hexagonal ZnS, -1% (0001) biaxial strain
functional: Stillinger-Weber (force field)
ΔE vs. the undeformed cell: 1.466 meV/atom
average in-plane stress (σ$_{xx}$ + σ$_{yy}$)/2 (tensile > 0): -1.251 GPa